First-principles data

ωB97M-V/C-PCM//B3LYP-D4 gives HF2⁻ attack on a Sn(OH)-OSnOH cluster representing SnO with Sn–O bond rupture in aqueous medium (extra explicit waters: 3, etchant: 1 M, path: new group binds to the metal first) (remark: this method missed its lab check; includes the metal's uptake of water; the metal may hold too few waters; forms with a further bridge, which can be much lower, were left out) a Gibbs energy of the reactant complex relative to the separated reactants (25 °C) of -83.1 kJ/mol, a Gibbs energy of the first transition state relative to the separated reactants (Sn-F forms and H transfer, 25 °C) of -82.3 kJ/mol, a Gibbs energy of the first intermediate relative to the separated reactants (with the bond whole and a new group other than water on the metal, 25 °C) of -98.4 kJ/mol, a Gibbs energy of the second transition state relative to the separated reactants (Sn-F forms and Sn-O breaks, 25 °C) of -88.0 kJ/mol, a Gibbs energy of the second intermediate relative to the separated reactants (with the bond whole and a new group other than water on the metal, 25 °C) of -134.9 kJ/mol and a Gibbs energy of the product complex relative to the separated reactants (25 °C) of -109.8 kJ/mol.
DD-PBE0 on HSE06 geometries predicts that a Sc_Hf center in zircon-type HfSiO4 (charge 0, spin 1/2, about C1 symmetry, nucleus: Si with 4 O at 1.59 to 1.67 Å, 1.67 Å from the atom with the most spin) (remark: a lower, rearranged state exists) has a net spin on the atom (in its Voronoi cell) of -0.011 electrons.
HSE06 gives Al on Sn's site next to F on O's site in rutile SnO2 (P42/mnm) (charge +1, spin 1/2, about Cs symmetry, nucleus: F with 2 Sn at 2.18 to 2.19 Å and 1 Al at 2.21 Å, part of the defect, 2.98 Å from the atom with the most spin) (remark: in a test radical the isotropic part was over 25% off the all-electron value) an isotropic ¹⁹F hyperfine coupling a of -6.40 MHz and an axial ¹⁹F hyperfine coupling b (A∥ = a + 2b) of 1.48 MHz.
rev-vdW-DF2 predicts that CH3CH2I(a) → CH2CH2I(a) + H(a) on the Mo(110) surface with a preadsorbed iodine density of 5.3 atoms/nm² (slab cell with a surface area of 1.12 nm²) (remark: this method missed its lab check on clean surfaces' barriers; the barrier may be too high, as the path starts above the reactants' lowest state; any barrier to entering the layer is left out; the saddle is mainly another motion than the bond's breaking; further bonds break past the saddle) has an energy of the transition state relative to the gas-phase reactant of -0.22 eV.
B3LYP-D4/C-PCM gives the first intermediate in the aqueous cleavage of the Si-N bond of Si(NH2)(OH)2-NH2 (a cluster model of silicon nitride) by HF with HCl (3 further explicit waters, etchant at 1 mol/L, its parts already together, associative path; at this point: adduct) a Si-N distance (bond to the leaving group) of 1.966 Å, a Si-F distance (new bond) of 1.706 Å and an angle between the new bond and the bond to the leaving group of 177 degrees.
r2SCAN predicts that an interstitial H2 molecule in amorphous In-Ga-Zn oxide (In:Ga:Zn = 2:2:1) (remark: a learned potential made the glass; not checked against measurements) has a standard deviation over sites beside voids of the lowest single-hop barrier (charge 0, H2 moves to another place) of 0.15 eV.
rev-vdW-DF2//r²SCAN+rVV10 predicts that the etch step *OH + *OH → *O + H2O(g) (H2O forming from OH and a neighbouring OH; once the site has reacted with 2 HF) on bare m-HfO2(-111) surface (1.31 nm² slab cell) (remark: not checked against measurements; other bonds change too; the initial surface may have a lower form; the reference surface relaxed to a lower form) has a reaction energy (to the separated products) of 2.82 eV and a reaction energy (to the separated products, at the best site found) of 1.35 eV.
DD-PBE0 on HSE06 geometries predicts that Al_Hf-Ti_Hf in ordered Hf0.5Zr0.5O2 (No. 7) (polar orthorhombic phase, Hf and Zr in alternate (001) planes, charge 0, spin 1/2, about C1 symmetry, nucleus: Zr with 7 O at 2.01 to 2.28 Å, 2.25 Å from the atom with the most spin) (remark: a lower, rearranged state exists; the isotropic part lacks core polarization) has an axial ⁹¹Zr hyperfine coupling b (A∥ = a + 2b) of -0.50 MHz.
HSE06-D3(BJ)//r²SCAN+rVV10 gives the etch step (*Si)SiCl3 + Cl(g) → *Si• + SiCl4(g) (Cl• breaking the last Si-Si back bond; once the site has reacted with 2 HCl) on Si(100)-(2×1) surface with every surface dimer terminated by one H per atom (1.18 nm² slab cell) (remark: this method missed its lab check on barriers; a barrierless path may exist; its electronic state is in doubt; semilocal DFT tends to lower or remove radicals' barriers; the path was followed in a higher electronic state) an activation barrier (from the adsorbed state) of 0.48 eV and a reverse barrier (from the adsorbed products) of 2.74 eV.
PBEsol at r²SCAN's lattice predicts that B_Ga-Mg_Ga in GaAs (charge -1, Cs symmetry, local vibrational mode: the 2nd highest of 6) has a harmonic wavenumber (64-site cell, one k-point) of 506 cm-1.
rev-vdW-DF2//r²SCAN+rVV10 predicts that the reaction WCl4* → WCl3* + Cl* (further dissociation; following WCl5 → WCl4* + Cl*; the grafted W is bonded to four Rh of the surface) on unpassivated Rh(111) surface (in-plane supercell area 0.99 nm²) (remark: not checked against measurements; its electronic state is in doubt; other bonds change too; r2SCAN+rVV10's magnetism here may be an artefact) has a reverse barrier of 0.25 eV.
HSE06-D3(BJ)//r²SCAN+rVV10 gives the etch step (*Cl)2(*O)TiCl2 → the surface without it + TiCl4(g) (TiCl4 leaving; once the site has reacted with 4 HCl) on bare anatase TiO2(001) surface (1.28 nm² slab cell) (remark: not checked against measurements; it's only for a move to another site; the saddle may be that of another motion; the surface is metastable, as it has a lower form) an activation barrier of 1.25 eV and a reverse barrier (from the adsorbed products) of 0.15 eV.
rev-vdW-DF2 gives RuCl2(CO)3 on Al-precovered Ru(0001) (13.2 Al/nm²) (slab cell with a surface area of 1.59 nm²) (remark: an adsorbed state may be short-lived; it may split as it lands; the search may have missed a lower arrangement of the layer) a longest Ru-Cl bond length within the adsorbate of 2.69 Å.
rev-vdW-DF2 gives Rh-doped Cu(110) (one substitutional dopant, site 3.7 Å below the surface) a height of Rh above the clean surface's top atoms of -3.73 Å, a displacement of Rh from the lattice site of 0.01 Å, a distance from Rh to the nearest Cu of 2.57 Å, a Bader charge of Rh of -0.37 e and a largest displacement of a host atom of 0.04 Å.
RPBE//r²SCAN+rVV10 gives the etch step (*Ge)Ge(OH)3 + HF(g) → *GeH + GeF(OH)3(g) (HF breaking the last Ge-Ge back bond; once the site has reacted with 2 H2O) on (111) surface of germanium with every outermost atom terminated by a single hydrogen atom (A_cell = 1.25 nm²) (remark: not checked against measurements; may include the relief of strain in an etched pit) a reaction energy (from the separated reactants to the separated products) of -0.87 eV, a reaction energy (from the separated reactants to the adsorbed products, before desorption) of -0.57 eV and a desorption energy of the gaseous product of -0.29 eV.
ωB97X-D3(BJ) predicts that gaseous Ti(GeH3)(NMe2)3 (name: tris(dimethylamido)(germyl)titanium) has a Ti-Ge distance of 2.596 Å, a Ti-N distance (center to ligand) of 1.871 Å, a Ge-Ti-N angle of 105 degrees and a N-Ti-N angle of 114 degrees.
r²SCAN+rVV10 predicts that the reaction InCH3(g) → InCH3* (adsorption of a growth species) on clean (110)-oriented AlAs surface (A_cell = 1.36 nm²) (remark: its k-points omit Γ, so the gap may be too wide) has a highest occupied level of the slab (before adsorption, relative to vacuum) of -5.81 eV, a lowest unoccupied level of the slab (before adsorption, relative to vacuum) of -3.96 eV, a highest occupied level of the slab (with the molecule adsorbed, relative to vacuum) of -5.46 eV and a lowest unoccupied level of the slab (with the molecule adsorbed, relative to vacuum) of -3.66 eV.
rev-vdW-DF2 predicts that the band of the symmetric C-H stretch of CH2 bonded to C and Zn (one mode per cell) at the reacting site after the step Hf-O-H* + ZnEt2 → Hf-O-ZnEt* + C2H6 (earlier: HfCl4 binds at O-H and loses Cl as HCl, then H2O replaces the grafted group's Cl with OH, releasing HCl (three times)) on α-cristobalite SiO2(101) with a single-silanol density of 4.9 nm⁻² (1.6 nm² per periodic cell) (remark: such values missed their lab check in r2SCAN+rVV10; the product may have lower forms) has a harmonic wavenumber of 2943 cm-1.
r2SCAN gives Pd migration by the interstitial mechanism in Ti (P63/mmc) (remark: not checked against measurements; a lower path may be missing; activation energies built on it missed their lab check) a migration barrier (within the (001) plane) of 0.38 eV and a upper bound on the migration barrier (in all three dimensions) of 0.46 eV.
harmonic transition-state theory on rev-vdW-DF2 gives the reaction Co(Me-amd)2* → Co(CH3NC(CH2)NCH3)(Me-amd)* + H* on Si-terminated CoSi2(111) precovered with 6.1 I per nm² (1.49 nm² cell, Me-amd: N,N'-dimethylacetamidinate) (remark: this method missed its lab check on clean surfaces' barriers; the surface itself rearranges; the search may have missed a lower arrangement of the layer; may be too fast, as any rise to the separated fragments isn't counted) a log10 of the reaction probability per collision from the gas (300 °C, if the layer doesn't block it) of -15.3.
r2SCAN gives an In atom (neighbours O at 2.09, 2.16, 2.18, 2.21 and 2.29 Å; H at 1.92 Å; nearest metal In at 3.15 Å; 1.92 Å from the defect) at an O vacancy holding two H (charge +2; as one H on metal and a hydroxyl; the missing O was bonded to 3 In and 1 Ga; nearest metals In at 2.1 Å, Ga at 2.2 Å, In at 2.2 Å, In at 2.5 Å and In at 3.4 Å) in a-In-Ga-O (cation ratio In:Ga = 3:1) (remark: such values missed their lab check, which had only other elements; a learned potential made the glass) a quadrupole coupling C_Q of ¹¹⁵In of 131 MHz and a field-gradient asymmetry η of 0.56.
LDA on r²SCAN+rVV10 geometries gives a shorted capacitor of polar (Pca21) Hf0.5Zr0.5O2 (001) on Ti-ended TiN(111) and under Au(111) (8 cation planes thick, ordered alloy, rock-salt TiN and fcc Au strained to fit the film, abrupt single-domain model, polarization counted from cubic fluorite, at the top electrode) (remark: the same calculation in r2SCAN+rVV10 missed its lab check; an electrode reconstructed; includes any change in the interface's bonding) a change in the electron barrier on polarization switching (pointing away from the electrode minus toward it) of -0.98 eV.
r²SCAN+rVV10 gives cubic zinc-blende Al0.67Sc0.33N with 2.08% of the cations substituted by Zn and 2.08% by Si (fully relaxed, single Al30Sc16SiZnN48 SQS) a volume per cation site of 23.24 Å³.
DD-PBE0 on HSE06 geometries predicts that F_O-Hf_Ge in quartz-type GeO2 (charge 0, spin 1/2, about C1 symmetry, nucleus: O with 2 Ge at 1.74 to 1.75 Å, 3.37 Å from the atom with the most spin) (remark: this charge is never the stable one) has an isotropic ¹⁷O hyperfine coupling a of -11.2 MHz, an axial ¹⁷O hyperfine coupling b (A∥ = a + 2b) of -1.09 MHz, a quadrupole coupling eQVzz/h of ¹⁷O of -7.23 MHz and a net spin on the atom (in its Voronoi cell) of 0.017 electrons.
PBEsol on r²SCAN geometries gives a Ca_Ta center in Ta4N5 (No. 87) (element-rich limits at μi = μi(pure element) or where a vacancy formation energy reaches zero, other compounds neglected) (remark: not checked against measurements) a solution energy (Ta-rich, Ca from bulk Ca) of 0.96 eV and a solution energy (N-rich, Ca from bulk Ca) of -1.88 eV.
r2SCAN gives Si diffusion along the coincidence interface of Rh(111) with bcc Ta(110) (domain matching at 6:5 surface unit cells, 19.5° twist, Ta carrying strains of -0.4% and -2.4%) (remark: this method missed its lab check; an idealized interface; metastable, as the host can rebuild around the defect) an energy of the pair of substitutional Si and a vacancy on Rh sites above the most stable state of Si there of 1.11 eV.
r2SCAN gives P at the Cu(111)/Ta-terminated rock-salt TaN(111) coincidence interface (solute replacing the most compressed Cu atom, one per 0.72 nm², 13:9 surface-cell coincidence, 13.9° rotation, strain on TaN -2.3% and -2.3%) (remark: not checked against measurements; an idealized interface, with no sites tried inside the TaN; the partner has distorted) a segregation energy from a substitutional site in bulk Cu (negative if bound) of -1.15 eV.
r2SCAN gives an added oxygen atom in amorphous TaB2 (in one cell, at the most stable site, with nearby atoms B 1.49, Ta 2.07, Ta 2.14, Ta 2.17 Å away) (remark: a most stable site has a host atom moved to another place, and a lower one may have been missed; a learned potential made the glass) a vibrational frequency of O in the fixed host (lowest of three modes) of 467 cm⁻¹, a vibrational frequency of O in the fixed host (middle of three modes) of 471 cm⁻¹ and a vibrational frequency of O in the fixed host (highest of three modes) of 723 cm⁻¹.
r2SCAN gives an O atom (bonded to 2 Ga and 1 Zn; 3.49 Å from the defect) at interstitial H (charge -1; as a hydroxyl; nearest metals Ga at 2.5 Å, Zn at 2.5 Å, Zn at 2.5 Å, Ga at 3.0 Å and Ga at 3.0 Å) in a-Ga-Zn-O (cation ratio Ga:Zn = 2:1) (remark: such values missed their lab check; a learned potential made the glass; metals trap two of the electrons; includes a lasting rearrangement of the glass) a quadrupole coupling C_Q of ¹⁷O of 3.36 MHz and a field-gradient asymmetry η of 0.75.
harmonic transition-state theory on optB88-vdW//rev-vdW-DF2 predicts that SiH2I2(ads) → SiH2I(ads) + I(ads) on WSi2(112) (tetragonal, Si termination, Br precoverage 6.4 nm⁻²) (slab cell with a surface area of 1.24 nm²) (remark: the same calculation in rev-vdW-DF2 missed its lab check on clean surfaces' barriers; the surface itself rearranges; the layer has a lower arrangement that the search missed; the layer rearranges into a higher form than its reference, and a lower one may exist) has a log10 of the forward rate constant in s⁻¹ (200 °C) of -8.1, a log10 of the forward rate constant in s⁻¹ (300 °C) of -4.6 and a log10 of the forward rate constant in s⁻¹ (400 °C) of -2.1.
rev-vdW-DF2 predicts that the surface dissociation step CH3CCH* + * → CH2CCH* + H* on Al/Ru-terminated RuAl(110) (remark: not checked against measurements) has a reaction energy (each species adsorbed separately) of 0.31 eV.
PBEsol ΔSCF on r²SCAN+rVV10 geometries predicts that a surface O atom (bonded to 3 Zr, and to B of the adsorbate; 1.0 Å below the adsorbate-free surface's top heavy atom) beside the adsorbed product of the step O-H* + BCl3 → O-BCl2* + HCl on hydroxyl-covered monoclinic ZrO2(-111) with a bridging OH density of 4.5 × 10¹⁴ cm⁻² (areal coverage of 0.75 per square nanometer) (remark: its lab check passed, but had no case like this; the product may have lower forms) has a core-level O 1s binding energy (from the vacuum level of the adsorbate-free surface, calibrated to one measured line) of 535.74 eV and a core-level O 1s binding-energy shift (relative to the substrate's own line) of 0.91 eV.